{"formula": "LaBrI2", "sg": "Cmcm, No. 63", "case": "-1.5% (010) biaxial strain", "xc": "rVV10", "remark": "without LO-TO splitting", "highest zone-center phonon frequency [cm⁻¹]": 160}
{"formula": "CsSnO6I", "sg": "P312", "xc": "SevenNet-0 (machine-learned potential)", "remark": "without LO-TO splitting", "highest zone-center phonon frequency [cm⁻¹]": 601}
{"formula": "AlB3NAs3", "sg": "Pm, No. 6", "xc": "PET-OMat-S (machine-learned potential)", "remark": "without LO-TO splitting", "highest zone-center phonon frequency [cm⁻¹]": 935}
{"formula": "Cs2SrI3Cl", "sg": "Immm, No. 71", "case": "using the Cs2CaI3Cl cell parameters", "xc": "DFT-r2SCAN", "remark": "without LO-TO splitting", "highest zone-center phonon frequency [cm⁻¹]": 319}
{"formula": "Ge3C", "sg": "P-4m2, No. 115", "xc": "optPBE-vdW", "remark": "without LO-TO splitting", "highest zone-center phonon frequency [cm⁻¹]": 526}
{"formula": "HfSnS2Se2", "sg": "Cm, No. 8", "case": "-1.5% [001] uniaxial strain", "xc": "rVV10", "remark": "without LO-TO splitting", "highest zone-center phonon frequency [cm⁻¹]": 300}
{"formula": "Na3Ca3AsSb2", "sg": "P-62m, No. 189", "xc": "rVV10", "remark": "without LO-TO splitting", "highest zone-center phonon frequency [cm⁻¹]": 222}
{"formula": "Ti2SnS5Se", "sg": "P3m1, No. 156", "case": "using the Hf2SnS5Se cell parameters", "xc": "rVV10", "remark": "without LO-TO splitting", "highest zone-center phonon frequency [cm⁻¹]": 328}